DFT results

LDA (VWN) run on 1T-TiSe₂ (P3̄m1), two-dimensional crystal, 2 layers thick finished: DOS within ~0.2 eV of EF = 0.296 states/eV per atom
PBEsol run on rock-salt InN (Fm-3m), (001) surface, 16.3 Å film finished: DOS within ~0.2 eV of EF = 0.054 states/eV per atom
r2SCAN run on rutile VO₂(100) surface (P4₂/mnm), 9.1-Å-thick slab finished: DOS within ~0.2 eV of EF = 0.632 states/eV per atom
PBE run on tetragonal Co₂FeAl(110) surface (P4/mmm), 6.1-Å-thick slab finished: DOS within ~0.2 eV of EF = 0.748 states/eV per atom, spin polarisation in the vicinity of the Fermi level = -44.02 %, maximum spin magnetic moment on a single atom = 2.831 μ_B